Simulation summary

triclinic C6H11NO2 (P-1) by r²SCAN+rVV10 → energy above the hull (EAH) 87 meV/atom, cohesive energy per atom 4.50 eV atom⁻¹, mass density 1.43 g/cm³